{"formula": "capacitor at V = 0 (film: wurtzite Zn0.67Mg0.33O (0001), both electrodes: NiAl (001) with Al termination)", "case": "8 cation planes thick, ordered alloy with zigzag chains of the rarer cation, CsCl-type NiAl strained to fit the film, single domain, at the interface that the polarization points away from", "xc": "r²SCAN+rVV10", "remark": "not checked against measurements; an interface reacted", "areal density of Mg(film)–Al(electrode) contacts [per nm²]": 8.6, "shortest distance from a film magnesium atom to an electrode aluminum atom [Å]": 3.01, "average length of interfacial contacts between Mg atoms of the film and Al atoms of the electrode [Å]": 3.08}